Calculated properties

compound, space group, case, functional, remark, electron effective mass [mₑ]
Sc2GaAlO6, Cm, -, PBE, -, 0.46
SrPbF4, P4/nmm, fixed BaPbF4 cell, LAK, -, 0.68
ZrSnHf2Si2O12, C2, "ε_[010] = -2%, uniaxial", LDA, -, 0.88
SnZrO3, R3m, -, PBEsol, -, 0.41
Ta2Nb4S15, Cm, -, r2SCAN, -, 0.64
cubic lead hafnium oxide, Pm-3m, -, PBE, -, 0.28
InBN2, R-3m, -, PBEsol, -, 1.09
ScGe2TaO6, Fm-3m, -, PBEsol, -, 0.28
SiSn, F-43m, -, WC, -, 0.13
InGa3Se3S, P3m1, under biaxial strain of +1% in the (0001) plane, rev-vdW-DF2, -, 0.09
YAlBN3, P3m1, -, PBE, -, 0.28
BaCaTi2O6, Fm-3m, +1.5% biaxial (111) strain at constant perpendicular cell length, vdW-DF-cx, doubtful: the result may have an error that comes from the set-up or the analysis, 0.59